PBE+D3(BJ) gives Zr2SSeTe2 (space group P3m1) (+2% uniaxial strain along [1-100]) (remark: doubtful) a density of states within about 0.2 eV of the Fermi level of 0.204 states/eV per atom.
LAK predicts that CrVF6Cl2 (space group Fm-3m) has a density of states within about 0.2 eV of the Fermi level of 1.249 states/eV per atom, a spin polarisation near the Fermi level of 99.99 % and a largest spin moment on one atom of 2.429 μB.
RPBE predicts that TiW (space group Pm-3m) (-2.4% uniaxial strain along [111]) has a density of states within about 0.2 eV of the Fermi level of 1.713 states/eV per atom, a mean Fermi velocity of 4.317 10⁵ m/s, an energy relative to the unstrained cell of 4.520 meV/atom and a uniaxial stress, positive in tension of -3.199 GPa.
DFT (PBE) predicts that TaAg (space group Cmmm) has a density of states within about 0.2 eV of the Fermi level of 0.684 states/eV per atom and a mean Fermi velocity of 5.589 10⁵ m/s.
DFT (r2SCAN) predicts that Au3Ag3Sn2 (space group Pmm2, no. 25) has a density of states within about 0.2 eV of the Fermi level of 0.294 states/eV per atom.
DFT (PBEsol) gives TiTaRuCu (space group P4mm) a density of states within about 0.2 eV of the Fermi level of 0.600 states/eV per atom, a mean Fermi velocity of 2.837 10⁵ m/s, a shear modulus (Hill average) of 73.91 GPa, a Young's modulus (Hill average) of 198.4 GPa, an elastic constant C11 of 325.5 GPa and an elastic constant C12 of 142.2 GPa.
LAK predicts that PtPdNi2 (space group C2/m, no. 12) has a density of states within about 0.2 eV of the Fermi level of 0.418 states/eV per atom, a mean Fermi velocity of 6.064 10⁵ m/s, a spin polarisation near the Fermi level of -30.92 % and a largest spin moment on one atom of 1.056 μB.
DFT (PBEsol) predicts that Ru3CoAl6 (space group P3m1, no. 156) (uniaxially strained by -0.5% along [1-100]) has a density of states within about 0.2 eV of the Fermi level of 0.501 states/eV per atom, an energy relative to the unstrained cell of 0.209 meV/atom and a uniaxial stress, positive in tension of -0.886 GPa.
DFT (r2SCAN) predicts that ordered Sn0.5Ge0.5 (space group Pmm2, no. 25) (uniaxially strained by -3% along [010]) has a density of states within about 0.2 eV of the Fermi level of 0.070 states/eV per atom.
DFT (PBEsol) gives AuBi3 (space group P4/mmm, no. 123) (at p = 3 GPa) a density of states within about 0.2 eV of the Fermi level of 0.454 states/eV per atom and a mean Fermi velocity of 11.13 10⁵ m/s.
WC predicts that PdAu (space group R-3m, no. 166) (-1.5% equibiaxial strain in (10-10)) has a density of states within about 0.2 eV of the Fermi level of 0.658 states/eV per atom and a mean Fermi velocity of 5.027 10⁵ m/s.
AM05 gives bcc K (at p = 2 GPa) a density of states within about 0.2 eV of the Fermi level of 0.682 states/eV per atom, a mean Fermi velocity of 8.213 10⁵ m/s, a Drude plasma energy (mean over directions) of 4.610 eV and a resistivity times mean free path, ρλ (mean over directions) of 18.38 10⁻¹⁶ Ω m². In experiments on K (Im-3m) at ambient pressure, the plasma energy is 3.94 eV (from optical plasma edge, core polarisation neglected).